First-principles data

At the r2SCAN+rVV10 level, B2 HfCo (Pm-3m) shows a bulk modulus of 156 GPa.
At the r2SCAN level, DyGa3 (R-3m) shows a bulk modulus of 78 GPa.
At the r2SCAN level, orthorhombic CuBSe2 (#33) shows a bulk modulus of 96 GPa.
At the r2SCAN+rVV10 level, orthorhombic BaSn5S6 (#31) shows a bulk modulus of 34 GPa.
According to r2SCAN+rVV10, trigonal InSiTe3 (#162) has a bulk modulus of 27 GPa.
According to r2SCAN+rVV10, cubic CsK2P (#225) has a bulk modulus of 20 GPa.
At the r2SCAN+rVV10 level, orthorhombic Al4As2S3 (#36) shows a bulk modulus of 46 GPa.
According to r2SCAN+rVV10, monoclinic In7Se2S7 (#12) has a bulk modulus of 55 GPa.
At the r2SCAN level, rhombohedral Nb4MoC5 (#166) shows a bulk modulus of 318 GPa.
At the PBEsol level, tetragonal Nb3Mo2Ru2Ga2 (#139) shows a bulk modulus of 222 GPa.
According to r2SCAN+rVV10, monoclinic Ca4SbBr5 (#10) has a bulk modulus of 19 GPa.
According to r2SCAN, monoclinic Li4MgZr15N20 (#6) has a bulk modulus of 220 GPa.